a 4-atom Re cluster on bare wurtzite ZnO(10-10) (unreacted with the surface) was studied in r2SCAN+rVV10 (remark: this method missed its lab check; rests on an intact structure that is metastable against reacting with the surface), where its energy of the heaped or upright form less the flat-lying form equals 0.73 eV.
a 6-atom In cluster on monolayer MoSe2 (unreacted with the surface) was studied in rev-vdW-DF2 (remark: the same calculation in r2SCAN+rVV10 missed its lab check; a larger cell may hold a lower, longer shape), where its energy of the heaped or upright form less the flat-lying form equals -0.09 eV.
Co_2/α-cristobalite SiO$_2$(101), Cl coverage 4.9 per nm² (prior to any reaction with the substrate) was studied in rev-vdW-DF2 (remark: the same calculation in r2SCAN+rVV10 missed its lab check; rests on an intact structure that is metastable against reacting with the surface; the flat form may be barely stable, or a saddle), where its energy of the heaped or upright form less the flat-lying form equals -0.02 eV.
a 6-atom Ni cluster on hydroxylated monoclinic HfO$_2$($\bar{1}$11), with 2.3 terminal OH and 2.3 bridging OH per nm² (prior to any reaction with the substrate) was studied in r2SCAN+rVV10 (remark: this method missed its lab check), where its energy of the heaped or upright form less the flat-lying form equals -0.83 eV.